First-principles data

DFT-r2SCAN run on trigonal SrCd2As2 (P-3m1) finished: shear modulus G = 32 GPa, Young's modulus (Y) = 79 GPa
DFT-r2SCAN run on FeCoB (Fmmm) finished: shear modulus G = 148 GPa, Young's modulus (Y) = 375 GPa
r2SCAN+rVV10 run on rhombohedral Hf4CN3 (R-3m) finished: shear modulus G = 184 GPa, Young's modulus (Y) = 452 GPa
r2SCAN+rVV10 run on hexagonal BaGe3 (P63/mmc) finished: shear modulus G = 20 GPa, Young's modulus (Y) = 51 GPa
DFT-r2SCAN run on half-Heusler CePtBi finished: shear modulus G = 37 GPa, Young's modulus (Y) = 97 GPa
DFT-r2SCAN run on rhombohedral SrCo4O8 (R-3m) finished: shear modulus G = 55 GPa, Young's modulus (Y) = 141 GPa
r2SCAN+rVV10 run on Mg2HgS3 (Cmc21) finished: shear modulus G = 18 GPa, Young's modulus (Y) = 49 GPa
DFT-r2SCAN run on tetragonal Ti2CO (I41/amd) finished: shear modulus G = 169 GPa, Young's modulus (Y) = 409 GPa
DFT-r2SCAN run on tetragonal TaGa3 (I4/mmm) finished: shear modulus G = 94 GPa, Young's modulus (Y) = 231 GPa
DFT-r2SCAN run on orthorhombic YPdZn (Pnma) finished: shear modulus G = 25 GPa, Young's modulus (Y) = 70 GPa
DFT-r2SCAN run on orthorhombic TmRuSn2 (Cmcm) finished: shear modulus G = 45 GPa, Young's modulus (Y) = 119 GPa
DFT-r2SCAN run on Mg8Ga4TiO16 (P-1) finished: shear modulus G = 100 GPa, Young's modulus (Y) = 246 GPa
r2SCAN+rVV10 run on KCd(CO3)F (P-6c2) finished: shear modulus G = 22 GPa, Young's modulus (Y) = 57 GPa
DFT-r2SCAN run on rhombohedral Co4Al3Ge (R-3m) finished: shear modulus G = 116 GPa, Young's modulus (Y) = 289 GPa
DFT-PBEsol run on tetragonal MgZr3N4 (I4/mmm) finished: shear modulus G = 173 GPa, Young's modulus (Y) = 420 GPa
r2SCAN+rVV10 run on tetragonal Sr2Ag2NiO2Se2 (I4/mmm) finished: shear modulus G = 43 GPa, Young's modulus (Y) = 110 GPa
DFT-r2SCAN run on triclinic Zn8OsTa7O28 (P1) finished: shear modulus G = 56 GPa, Young's modulus (Y) = 146 GPa
DFT-r2SCAN run on CsLaP2S6 (P21/c) finished: shear modulus G = 11 GPa, Young's modulus (Y) = 28 GPa
DFT-r2SCAN run on orthorhombic Zr3AlO (Cmcm) finished: shear modulus G = 82 GPa, Young's modulus (Y) = 207 GPa
r2SCAN+rVV10 run on triclinic Ge7Si9 (P1) finished: shear modulus G = 64 GPa, Young's modulus (Y) = 154 GPa
DFT-r2SCAN run on rhombohedral BaAl2Sb2O7 (R32) finished: shear modulus G = 25 GPa, Young's modulus (Y) = 65 GPa
r2SCAN+rVV10 run on perfluoropentacene (C22F14) finished: shear modulus G = 8 GPa, Young's modulus (Y) = 22 GPa
DFT-r2SCAN run on tetragonal CoHf2N2 (I4/mmm) finished: shear modulus G = 169 GPa, Young's modulus (Y) = 417 GPa
DFT-r2SCAN run on orthorhombic GaIr3O8 (Immm) finished: shear modulus G = 108 GPa, Young's modulus (Y) = 285 GPa